DFT results

MACE-MPA-0 (machine-learned potential) predicts that AlGaInP$_{3}$ in No. 44 (-1.5% (001) biaxial strain) has a strain-induced change in total energy of 3.566 meV/atom and a ⟨σ$_{∥}$⟩ (tension positive) of -1.685 GPa. MACE-MPA-0 (machine-learned potential) gives TaTiSi$_{4}$ in No. 38 (uniaxial strain ε = -0.5% along [010]) a strain-induced change in total energy of 0.277 meV/atom and an axial stress under uniaxial loading (tensile positive) of -1.240 GPa. PBE gives Nb$_{2}$O$_{5}$ in No. 65 (uniaxial strain ε = -2.4% along [100]) a strain-induced change in total energy of 5.526 meV/atom and an axial stress under uniaxial loading (tensile positive) of -5.138 GPa. PET-MAD-S 1.6 (machine-learned potential) gives rock-salt CaO in Fm-3m (+3% biaxial strain in the (001) plane, other dimensions held) a strain-induced change in total energy of 18.59 meV/atom and a ⟨σ$_{∥}$⟩ (tension positive) of 6.603 GPa. MACE-MPA-0+D3(BJ) (machine-learned potential) predicts that Cd$_{2}$SSe in No. 156 (+2.25% equibiaxial strain in (11$\bar{2}$0), other strain components zero) has a strain-induced change in total energy of 9.131 meV/atom and a ⟨σ$_{∥}$⟩ (tension positive) of 2.287 GPa. GFN1-xTB (tight binding) gives InP (+2% equibiaxial strain in (001), other strain components zero) a strain-induced change in total energy of 9.256 meV/atom and a ⟨σ$_{∥}$⟩ (tension positive) of 2.653 GPa. r2SCAN+D3(BJ) gives SnF$_{2}$Br$_{2}$ in No. 65 (+1.2% (010) biaxial strain) a strain-induced change in total energy of 3.015 meV/atom and a ⟨σ$_{∥}$⟩ (tension positive) of 1.414 GPa. PBE gives Sn$_{4}$GeS$_{3}$Te$_{2}$ in No. 160 (+1% equibiaxial strain in (0001), other strain components zero) a strain-induced change in total energy of 1.653 meV/atom and a ⟨σ$_{∥}$⟩ (tension positive) of 0.960 GPa. PET-OMAD-S (machine-learned potential) predicts that Cu$_{4}$KAs$_{2}$ in No. 166 (+1.5% (0001) biaxial strain) has a strain-induced change in total energy of 4.494 meV/atom and a ⟨σ$_{∥}$⟩ (tension positive) of 2.663 GPa. PBEsol predicts that HfZrO4 in I41/a (+2.4% uniaxial strain along [001]) has a strain-induced change in total energy of 5.228 meV/atom and an axial stress under uniaxial loading (tensile positive) of 6.532 GPa. PBEsol predicts that Nb$_{2}$Hg$_{2}$O$_{7}$ in No. 227 (+1% (001) biaxial strain) has a strain-induced change in total energy of 1.943 meV/atom and a ⟨σ$_{∥}$⟩ (tension positive) of 2.404 GPa. rigid-ion Morse (force field) gives ZnMg$_{2}$O$_{3}$ in No. 187 (+1% equibiaxial strain in (0001), other strain components zero) a strain-induced change in total energy of 2.215 meV/atom and a ⟨σ$_{∥}$⟩ (tension positive) of 3.091 GPa. PBE gives a sheet of WTe2 (+2% biaxial strain in its plane) a strain-induced change in total energy of 9.929 meV/atom and a mean in-plane 2D stress (positive = tensile) of 2.040 N/m. rigid-ion Morse (force field) predicts that Zn$_{3}$MgO$_{4}$ in No. 156 (uniaxial ε_[1$\bar{1}$00] = +1.6%, ε$_{⊥}$ = 0) has a strain-induced change in total energy of 1.863 meV/atom and an axial stress under uniaxial loading (tensile positive) of 3.157 GPa. rev-vdW-DF2 predicts that Ge$_{2}$Au$_{2}$Te$_{5}$ in No. 164 (uniaxial strain ε = -1.6% along [1$\bar{1}$00]) has a strain-induced change in total energy of 1.239 meV/atom and an axial stress under uniaxial loading (tensile positive) of -0.978 GPa. PET-OMAD-S (machine-learned potential) gives CuLaSrO$_{4}$ in No. 65 (-2.4% (001) biaxial strain) a strain-induced change in total energy of 9.951 meV/atom and a ⟨σ$_{∥}$⟩ (tension positive) of -5.140 GPa.